clean rutile TiO2(110) surface, surface Ti atom (bonded to 5 O, and to O of the adsorbate; 1.3 Å below the adsorbate-free surface's top heavy atom; one of 2 alike) beside reacted hexafluoroacetylacetone (enol) (split into C5HF6O2 (on Ti) and H (on O)), areal coverage of 0.87 per square nanometer; PBEsol ΔSCF on r²SCAN+rVV10 geometries (remark: its lab check passed, but had no case like this; other products may be lower; less sure, as electrons probably drifted into a level that the hole pulls down; less sure for a transition metal in a compound); Ti 2p3/2 CLS relative to the substrate component: 0.16 eV
OH- and H-passivated Si(100)-2×1 (one of each per dimer, OH lining one side of the row and H the other), Ti atom (bonded to 4 O, and to O of the surface) of intact adsorbed Ti(OMe)4, areal coverage of 0.85 per square nanometer; PBEsol ΔSCF on r²SCAN+rVV10 geometries (remark: not checked against measurements; the surface is metastable, as it has a lower form; at best metastable, as a reacted form is lower; less sure, as electrons probably drifted into a level that the hole pulls down; less sure for a transition metal in a compound); core-level Ti 2p3/2 binding-energy shift (relative to Ti bonded to 4 O in gaseous Ti(OMe)4): -0.86 eV
TiN(111) with NH adsorbed at 100% of the lattice positions that the next N atoms would occupy, surface Ti atom (bonded to 3 N, and to O of the adsorbate; 0.7 Å above the adsorbate-free surface's top heavy atom) beside adsorbed atomic O, areal coverage of 1.08 per square nanometer; r²SCAN ΔSCF on r²SCAN+rVV10 geometries (remark: its lab check passed, but had no case like this; an idealized termination; a bond of the surface opens); Ti 2p3/2 CLS relative to the substrate component: 0.47 eV; initial-state contribution to the Ti 2p3/2 core-level shift relative to the substrate peak: -1.22 eV; final-state (screening) contribution to the Ti 2p3/2 binding energy shift from the substrate line: 1.69 eV